{"compound": "SrZn2AgGa", "space_group": "I4mm", "method": "PBEsol", "incompressibility [GPa]": 62}
{"compound": "Au4MnTi", "space_group": "C2/m", "method": "r2SCAN", "ΔEf [eV atom⁻¹]": -0.39}
{"compound": "D03 Mn3Si", "system": "uniaxially strained by -3.6% along [001], zero transverse strain", "method": "PBEsol", "average distance from each atom to its closest neighbor [angstrom]": 2.381, "shortest center-to-vertex distance in the Si coordination polyhedron [angstrom]": 2.381, "longest center-to-vertex distance in the Si coordination polyhedron [angstrom]": 2.381}
{"compound": "Sn2Pb3Si3", "space_group": "Cmm2", "method": "PET-MAD-S 1.6 (machine-learned potential)", "volume [Å³/atom]": 31.1}
{"compound": "MgHg2S3", "space_group": "Immm", "system": "on the lattice of MgCd2S3", "method": "HSE06", "density of states within about 0.2 eV of the Fermi energy [states/eV per atom]": 0.112}
{"compound": "ordered Cd0.2Hg0.4Zn0.4O", "space_group": "R3m", "method": "HSE06", "ΔEf [eV atom⁻¹]": -0.80}
{"compound": "CdCu2Sr2O2Se2", "space_group": "I4/mmm", "system": "at the lattice parameters of Sr2Cu2ZnO2Se2", "method": "r2SCAN", "remark": "without LO-TO splitting", "ω_max(Γ) [cm-1]": 798}
{"compound": "trirutile Ta2ZnO6", "system": "ε_[001] = +1.5%, uniaxial", "method": "DD-r2SCANH", "computed lowest direct bandgap [eV]": 5.021, "measured": "unstrained Ta2ZnO6 (Pbcn): band gap 4.36 eV"}
{"compound": "InCu2Zr", "space_group": "Pmmm", "method": "PBEsol", "VRH Poisson's ratio": 0.361, "polycrystalline longitudinal sound velocity [km s⁻¹]": 4.389, "shear sound speed (polycrystalline) [km s⁻¹]": 2.044, "Debye temperature derived from elastic moduli [K]": 269.7}
{"compound": "MgCd3SeTe3", "space_group": "Pmm2", "system": "+2% uniaxial strain along [010]", "method": "r2SCAN", "remark": "without LO-TO splitting", "ω_max(Γ) [cm-1]": 260}
{"compound": "ordered Ta1.5Nb2.5Au", "space_group": "Amm2", "system": "under 8 GPa pressure", "method": "HSE06", "density of states within about 0.2 eV of the Fermi energy [states/eV per atom]": 0.668}
{"compound": "SeO2", "space_group": "P42/mbc", "system": "-1% biaxial strain in the (001) plane", "method": "rVV10", "computed band gap [eV]": 3.11}